an O vacancy with added F near the interface of Al2O3 on In-terminated InP(001), 0.1 Å into the amorphous Al2O3 from interface 1, the upper cation-terminated (001) face of InP against Al2O3 | r2SCAN (remark: one site in one model; includes a wider rearrangement of the stack; not checked against measurements) | fluorine binding energy relative to the interstitial 5.8 Å inside amorphous Al$_{2}$O$_{3}$, with the Fermi level at the middle of the InP band gap (positive if bound): 2.67 eV | E$_{b}$ (>0 bound) vs. interstitial F at 5.8 Å in a-Al$_{2}$O$_{3}$, E$_{F}$ = E$_{CBM}$(InP): 1.67 eV